Computed values

[DFT-r2SCAN] CsPt2S3 (R-3m): net magnetic moment = 0.00 μB/atom
[DFT-r2SCAN] InSr2N (Cmcm): volume = 26.1 Å³/atom
[the RPA on the bulk modulus (on r2SCAN's orbitals)] Zr2CdZn2 (I4/mmm): bulk modulus by the RPA = 97.8 GPa
[r2SCAN+U] MoTaCa2O6 (P21/m): gain of a spin spiral over the lowest collinear order = 0.0 meV per magnetic atom, share of a twist's cost that competing couplings take away = 5 %, angle from collinear of the spiral's nearest spins that turn = 0.00 °, twist of the spin spiral = 0 ° per nm
[DFT-r2SCAN] GaPt2LaSi(112) surface (P4/nmm): surface energy = 1.18 J/m2
[the RPA on formation and cohesion (on r2SCAN's orbitals)] defect chalcopyrite Ga2HgS4 (I-4): formation energy by the RPA = -0.70 eV per atom, cohesive energy by the RPA = 3.10 eV per atom
[DFT-r2SCAN] AgCaF5(01-1) surface (P-1): ionization energy = 7.86 eV
[DFT-r2SCAN] Cr2Cu5O10 (P-1) (remark: the magnetic order is undecided): net magnetic moment = 0.18 μB/atom